{"formula": "A15 Mo3Al", "xc": "GGA-PBEsol", "λ⟨ω²⟩ [meV²]": 206, "Allen–Dynes logarithmic average frequency [meV]": 24.8}
{"formula": "monoclinic Cl6 Ge1 Mg1 Rb2", "sg": "P2_1, monoclinic", "xc": "r2SCAN+rVV10", "volume [Å3/atom]": 26.5}